Simulation summary

[a learned potential, harmonic, on a structure that the potential relaxed and DFT didn't] tetragonal MgNi2P2 (space group I4/mmm): MLIP-predicted lowest ω_opt(Γ) (< 0 if imaginary) = 137 cm⁻¹, highest Γ-point phonon frequency without LO-TO splitting (machine-learning potential) = 507 cm⁻¹, minimum phonon frequency over cell-doubling q-points with a machine-learned interatomic potential (negative values denote imaginary frequencies) = 76 cm⁻¹, most negative phonon frequency (MLIP, 0 if no imaginary modes) = 0 cm⁻¹, highest phonon frequency from a machine-learned interatomic potential = 508 cm⁻¹, first moment of the normalised phonon DOS from a machine-learned potential = 231 cm⁻¹
[a learned potential, harmonic, on a structure that the potential relaxed and DFT didn't] cubic KBi4 (space group F-43m), element: K: MLIP-predicted lowest ω_opt(Γ) (< 0 if imaginary) = 26 cm⁻¹, highest Γ-point phonon frequency without LO-TO splitting (machine-learning potential) = 93 cm⁻¹, minimum phonon frequency over cell-doubling q-points with a machine-learned interatomic potential (negative values denote imaginary frequencies) = 19 cm⁻¹, most negative phonon frequency (MLIP, 0 if no imaginary modes) = 0 cm⁻¹, highest phonon frequency from a machine-learned interatomic potential = 97 cm⁻¹, first moment of the normalised phonon DOS from a machine-learned potential = 58 cm⁻¹
[a learned potential, harmonic, on a structure that the potential relaxed and DFT didn't] SrCdAsH (space group P3m1): MLIP-predicted lowest ω_opt(Γ) (< 0 if imaginary) = 104 cm⁻¹, highest Γ-point phonon frequency without LO-TO splitting (machine-learning potential) = 1173 cm⁻¹, minimum phonon frequency over cell-doubling q-points with a machine-learned interatomic potential (negative values denote imaginary frequencies) = 51 cm⁻¹, most negative phonon frequency (MLIP, 0 if no imaginary modes) = 0 cm⁻¹, highest phonon frequency from a machine-learned interatomic potential = 1289 cm⁻¹, first moment of the normalised phonon DOS from a machine-learned potential = 315 cm⁻¹
[a learned potential, harmonic, on a structure that the potential relaxed and DFT didn't] TaNbSn (space group Cmcm), element: Sn: MLIP-predicted lowest ω_opt(Γ) (< 0 if imaginary) = 87 cm⁻¹, highest Γ-point phonon frequency without LO-TO splitting (machine-learning potential) = 222 cm⁻¹, minimum phonon frequency over cell-doubling q-points with a machine-learned interatomic potential (negative values denote imaginary frequencies) = 62 cm⁻¹, most negative phonon frequency (MLIP, 0 if no imaginary modes) = 0 cm⁻¹, highest phonon frequency from a machine-learned interatomic potential = 226 cm⁻¹, first moment of the normalised phonon DOS from a machine-learned potential = 152 cm⁻¹
[a learned potential, harmonic, on a structure that the potential relaxed and DFT didn't] K2MoTeO6 (space group Cmc21): MLIP-predicted lowest ω_opt(Γ) (< 0 if imaginary) = -100 cm⁻¹, highest Γ-point phonon frequency without LO-TO splitting (machine-learning potential) = 902 cm⁻¹, minimum phonon frequency over cell-doubling q-points with a machine-learned interatomic potential (negative values denote imaginary frequencies) = -101 cm⁻¹, most negative phonon frequency (MLIP, 0 if no imaginary modes) = -101 cm⁻¹, highest phonon frequency from a machine-learned interatomic potential = 905 cm⁻¹
[PET-OMat, harmonic, on a structure that the potential relaxed and DFT didn't] cubic Ca3In (space group Fm-3m): MLIP-predicted lowest ω_opt(Γ) (< 0 if imaginary) = 79 cm⁻¹, highest Γ-point phonon frequency without LO-TO splitting (machine-learning potential) = 179 cm⁻¹, minimum phonon frequency over cell-doubling q-points with a machine-learned interatomic potential (negative values denote imaginary frequencies) = -20 cm⁻¹, most negative phonon frequency (MLIP, 0 if no imaginary modes) = -20 cm⁻¹, highest phonon frequency from a machine-learned interatomic potential = 198 cm⁻¹
[a learned potential, harmonic, on a structure that the potential relaxed and DFT didn't] orthorhombic GdReH4 (space group Cmcm), element: H: MLIP-predicted lowest ω_opt(Γ) (< 0 if imaginary) = 89 cm⁻¹, highest Γ-point phonon frequency without LO-TO splitting (machine-learning potential) = 1859 cm⁻¹, minimum phonon frequency over cell-doubling q-points with a machine-learned interatomic potential (negative values denote imaginary frequencies) = -27 cm⁻¹, most negative phonon frequency (MLIP, 0 if no imaginary modes) = -28 cm⁻¹, highest phonon frequency from a machine-learned interatomic potential = 1860 cm⁻¹
[PET-MAD, harmonic, on a structure that the potential relaxed and DFT didn't] monoclinic KSeO2F (space group Pc): MLIP-predicted lowest ω_opt(Γ) (< 0 if imaginary) = 37 cm⁻¹, highest Γ-point phonon frequency without LO-TO splitting (machine-learning potential) = 897 cm⁻¹, minimum phonon frequency over cell-doubling q-points with a machine-learned interatomic potential (negative values denote imaginary frequencies) = -42 cm⁻¹, most negative phonon frequency (MLIP, 0 if no imaginary modes) = -42 cm⁻¹, highest phonon frequency from a machine-learned interatomic potential = 924 cm⁻¹